LDA predicts that GaAlNAs (space group No. 156) (-3% biaxial (0001) strain at constant perpendicular cell length) has an energy relative to the unstrained cell of 21.66 meV/atom and a mean in-plane stress, positive in tension of -7.635 GPa.
PET-MAD-S 1.6 (machine-learned potential) gives MoGeSi (space group Cmcm) (+2% biaxial strain in the (010) plane) an energy relative to the unstrained cell of 15.52 meV/atom and a mean in-plane stress, positive in tension of 8.631 GPa.
r²SCAN predicts that W2Mo5N7 (space group No. 187) (ε_biax = +2% in the (0001) plane) (remark: doubtful) has an energy relative to the unstrained cell of 17.01 meV/atom.
GGA-PBE gives AlAs (aluminium arsenide) (ε_biax = -2% in the (001) plane) an energy relative to the unstrained cell of 6.612 meV/atom and a mean in-plane stress, positive in tension of -2.274 GPa.
rSCAN gives GaAlP2 (space group No. 115) (ε_biax = -1.2% in the (110) plane) an energy relative to the unstrained cell of 2.775 meV/atom and a mean in-plane stress, positive in tension of -1.789 GPa.
PET-OMat-S (machine-learned potential) gives HfZrTaNb2N5 (space group No. 44) (shear strain of +1.2% between the [001] and [100] directions) an energy relative to the unstrained cell of 1.014 meV/atom and a shear stress of 2.330 GPa.
PET-OMat-S (machine-learned potential) predicts that Ge7Si9 (space group No. 6) (+2.4% biaxial (010) strain at constant perpendicular cell length) has an energy relative to the unstrained cell of 13.89 meV/atom and a mean in-plane stress, positive in tension of 4.043 GPa.
GGA-PBEsol gives In3GaAs4 (space group No. 160) (ε_biax = +1.6% in the (0001) plane) an energy relative to the unstrained cell of 4.919 meV/atom and a mean in-plane stress, positive in tension of 1.793 GPa.
MACE-MPA-0 (machine-learned potential) predicts that L11 NiCu (-3.6% biaxial (0001) strain at constant perpendicular cell length) has an energy relative to the unstrained cell of 44.05 meV/atom and a mean in-plane stress, positive in tension of -19.40 GPa.
LDA gives Sn2GeSi (space group No. 12) (ε_biax = +1.5% in the (100) plane) an energy relative to the unstrained cell of 4.996 meV/atom and a mean in-plane stress, positive in tension of 1.970 GPa.
WC predicts that Mg2CdZnO4 (space group No. 156) (ε_biax = +2% in the (11-20) plane) has an energy relative to the unstrained cell of 4.952 meV/atom and a mean in-plane stress, positive in tension of 3.259 GPa.
Stillinger-Weber (force field) predicts that Zn3SeTe2 (space group No. 119) (uniaxial ε_[001] = +2.4%, ε⊥ = 0) has an energy relative to the unstrained cell of 4.207 meV/atom and a uniaxial stress, positive in tension of 2.129 GPa.
PET-OMAD-S (machine-learned potential) gives Y2InGaO6 (space group No. 187) (ε_biax = +1% in the (0001) plane) an energy relative to the unstrained cell of 1.756 meV/atom and a mean in-plane stress, positive in tension of 2.098 GPa.
PET-MAD-S 1.6 (machine-learned potential) predicts that TiNb5W2C4 (space group No. 6) (+1.6% axial strain in the [001] direction) has an energy relative to the unstrained cell of 2.949 meV/atom and a uniaxial stress, positive in tension of 4.491 GPa.
rigid-ion Morse (force field) gives TiGeO4 (space group No. 113) (ε_biax = -1.5% in the (001) plane) an energy relative to the unstrained cell of 6.875 meV/atom and a mean in-plane stress, positive in tension of -7.531 GPa.
MACE-MPA-0 (machine-learned potential) predicts that a sheet of GeBi2STe3 (+3% uniaxial strain in its plane, at right angles to a shortest lattice vector) has an energy relative to the unstrained cell of 3.864 meV/atom and a uniaxial stress, positive in tension of 1.811 N/m.
GGA-PBE gives SnOS (space group No. 198) (+2% axial strain in the [110] direction) an energy relative to the unstrained cell of 0.727 meV/atom and a uniaxial stress, positive in tension of 0.668 GPa.
r²SCAN gives powellite (calcium molybdenum oxide) (-1.5% biaxial (001) strain at constant perpendicular cell length) an energy relative to the unstrained cell of 4.195 meV/atom and a mean in-plane stress, positive in tension of -3.616 GPa.
PET-OMat-S (machine-learned potential) gives ScIn2GaN4 (space group No. 65) (uniaxial ε_[001] = +2.25%, ε⊥ = 0) an energy relative to the unstrained cell of 4.540 meV/atom and a uniaxial stress, positive in tension of 5.159 GPa.
GGA-PBEsol predicts that TaP (tantalum monophosphide) (space group No. 109) (-3% axial strain in the [100] direction) has an energy relative to the unstrained cell of 12.18 meV/atom and a uniaxial stress, positive in tension of -7.981 GPa.
LDA predicts that WMoO6 (space group Amm2) (+3% uniaxial strain along [010]) has an energy relative to the unstrained cell of 5.277 meV/atom and a uniaxial stress, positive in tension of 4.056 GPa.
PET-OMAD-S (machine-learned potential) gives ZnSiN2 (zinc silicon nitride) (space group No. 160) (-1.5% axial strain in the [11-20] direction) an energy relative to the unstrained cell of 1.915 meV/atom and a uniaxial stress, positive in tension of -3.864 GPa.
MACE-MPA-0 (machine-learned potential) gives GaAlB2N4 (space group No. 8) (ε_biax = -1% in the (100) plane) an energy relative to the unstrained cell of 2.603 meV/atom and a mean in-plane stress, positive in tension of -5.050 GPa.
MACE-MPA-0 (machine-learned potential) predicts that WSiC2 (space group No. 186) (uniaxial ε_[0001] = -4.5%, ε⊥ = 0) has an energy relative to the unstrained cell of 18.63 meV/atom and a uniaxial stress, positive in tension of -12.25 GPa.